formula & symmetry & system & measured & method & result \\
\hline
Mg2PbGeP2As2 & C2 & - & - & LDA & electron effective mass 0.08 electron masses \\
SrCu2O2 & I4_1/amd & -0.8% uniaxial strain along [110] & SrCu2O2 (I41/amd): band gap 3.2 eV (p-type) & mTASK & computed band gap 2.31 eV \\